| formula | functional | remark | mean coordination by solid-angle shells | mean bond length by solid-angle shells [Å] |
|---|---|---|---|---|
| a-ZrAlSi (atomic ratio Zr:Al:Si = 51:28:21) | r2SCAN | a learned potential made the glass; the density missed its lab check | 11.693 | 2.998 |
| a-CoZrMoB (atomic ratio Co:Zr:Mo:B = 62:20:5:13) | r2SCAN | a learned potential made the glass; the density missed its lab check | 11.920 | 2.599 |
| a-NiZrP (atomic ratio Ni:Zr:P = 82:7:11) | r2SCAN | a learned potential made the glass; the density missed its lab check | 11.953 | 2.514 |
| a-FeNbB (atomic ratio Fe:Nb:B = 69:18:13) | r2SCAN | a learned potential made the glass; the density missed its lab check | 12.290 | 2.586 |
| amorphous Co50B19Fe19Y12 | r2SCAN | a learned potential made the glass; the density missed its lab check | 11.735 | 2.555 |
| a-CoZrB (atomic ratio Co:Zr:B = 71:9:20) | r2SCAN | a learned potential made the glass; the density missed its lab check | 11.860 | 2.463 |
| a-CoZrB (atomic ratio Co:Zr:B = 68:19:13) | r2SCAN | a learned potential made the glass; the density missed its lab check | 11.990 | 2.57 |
| a-NiWTi (atomic ratio Ni:W:Ti = 68:21:11) | r2SCAN | a learned potential made the glass; the density missed its lab check | 12.212 | 2.581 |
| amorphous Cu52Zr48 | r2SCAN | a learned potential made the glass; the density missed its lab check | 12.047 | 2.886 |
| amorphous Co59B30Ta11 | r2SCAN | a learned potential made the glass; the density missed its lab check | 11.820 | 2.404 |
| a-CoTa (atomic ratio Co:Ta = 83:17) | r2SCAN | a learned potential made the glass; the density missed its lab check | 12.530 | 2.573 |
| a-CoYP (atomic ratio Co:Y:P = 88:7:5) | r2SCAN | a learned potential made the glass; the density missed its lab check | 12.365 | 2.574 |